DFT results

| Compound | Case | Theory | Result |
|---|---|---|---|
| SiFCH3 adsorbed on C49 TiSi2(021) with Si termination (a < c < b setting) | - | rev-vdW-DF2 | minimum Si-Si bond length between adsorbate and surface 2.40 angstrom; r(C–H) within the adsorbate 1.10 angstrom; r(C–Si) within the adsorbate 1.87 angstrom; r(Si–F) within the adsorbate 1.63 angstrom |
| SiCl2SiCl3 adsorbed on Si-terminated tetragonal MoSi2(112) precovered with 3.2 CH per nm² | 1.24 nm² surface supercell | rev-vdW-DF2 | minimum Si-Si bond length between adsorbate and surface 2.35 angstrom; max. Cl-Si bond length (adsorbate) 2.09 angstrom; Si–Si bond distance in the adsorbate 2.36 angstrom |